## interstitial molecular O2 in amorphous InGaZnO4, average over sites adjacent to voids
HSE results
remark: a learned potential made the glass; not checked against measurements, and a related check on crystals missed
transition level below conduction band (0/-2): 0.60 eV
transition level below conduction band (0/-1): 0.76 eV
transition level below conduction band (-1/-2): 0.42 eV